rhombohedral PbBrI [R-3m, no. 166], Cl_I defect, 1 in 8 by r2SCAN+rVV10 -> lattice parameter a 4.491 Å, c lattice constant 39.22 Å, average distance from the impurity site to the 3 nearest atoms 2.915 Å, ΔV_atom/V_atom -1.564 %